Computed values

According to PBEsol, neutral Te_{Hg} (site 3 of 3) in MgCd3Hg3Te7 (Cm, #8) (42-atom supercell) has a mean radial displacement of the defect's first coordination shell (positive outward) of 0.182 angstrom and a max. displacement of host atoms of 0.328 angstrom.